Simulation summary

[PBE0-D3(BJ)//ωB97X-D3(BJ)] the gas-phase dissociative electron attachment e⁻ + Sc(SiMe3)Cl2 → Sc(SiMe3)Cl⁻ + Cl (remark: not checked against measurements; a ground state's spin is unsure): reaction threshold energy from thermochemistry at 0 K = 4.05 eV
[ωB97M-V//ωB97X-D3(BJ)] the gas-phase dissociative electron attachment e⁻ + NiCp(OH) → Ni(OH)⁻ + Cp (remark: not checked against measurements; a ground state's spin is unsure): reaction threshold energy from thermochemistry at 0 K = 2.45 eV
[PBE0-D3(BJ)//ωB97X-D3(BJ)] reaction SiHFBrI(g) + e⁻ → SiHBrI(g) + F⁻(g) (remark: not checked against measurements): reaction threshold energy from thermochemistry at 0 K = 2.91 eV
[ωB97M-V//ωB97X-D3(BJ)] I⁻ + CI⁺ ion-pair channel of gas-phase CI₂ under electron impact (remark: not checked against measurements): reaction threshold energy from thermochemistry at 0 K = 7.62 eV
[r2SCAN-D4//ωB97X-D3(BJ)] Br⁻ + B channel in DEA to gaseous BBr (remark: not checked against measurements): reaction threshold energy from thermochemistry at 0 K = 1.12 eV
[ωB97M-V//ωB97X-D3(BJ)] gas-phase electron-impact dissociative ionization e + C₂H₅Cl → CH₃CHCl⁺ + H + 2e, parent molecule: chloroethane: reaction threshold energy from thermochemistry at 0 K = 11.85 eV
[ωB97M-V//ωB97X-D3(BJ)] the gas-phase ion-pair formation e⁻ + AlMe(Me-amd) → Al(Me-amd)⁺ + CH3⁻ + e⁻, Me-amd: N,N'-dimethylacetamidinato (remark: not checked against measurements): reaction threshold energy from thermochemistry at 0 K = 8.48 eV
[ωB97M-V//ωB97X-D3(BJ)] gas-phase dissociative ionization e⁻ + ReO3Me → ReO3⁺ + CH3 + 2 e⁻ (remark: not checked against measurements; unsure, as CCSD(T) disagrees): reaction threshold energy from thermochemistry at 0 K = 14.20 eV
[CCSD(T)//ωB97X-D3(BJ)] gas-phase dissociative ionization e⁻ + Hf(OMe)3 → Hf(OMe)2⁺ + OCH3 + 2 e⁻ (remark: not checked against measurements): reaction threshold energy from thermochemistry at 0 K = 11.16 eV
[B2GP-PLYP-D3(BJ)//ωB97X-D3(BJ)] reaction TaH₂F₂(g) + e⁻ → TaH₂F(g) + F⁻(g) (remark: not checked against measurements): reaction threshold energy from thermochemistry at 0 K = 3.33 eV
[ωB97M-V//ωB97X-D3(BJ)] Ag–H bond scission on electron attachment to gas-phase AgH giving Ag⁻ and neutral H (remark: not checked against measurements): reaction threshold energy from thermochemistry at 0 K = 1.28 eV
[CCSD(T)//ωB97X-D3(BJ)] neutral Cl loss channel in DEA to gaseous NClBr₂ leaving NBr₂⁻ as a loosely bound complex (remark: not checked against measurements): reaction threshold energy from thermochemistry at 0 K = -0.72 eV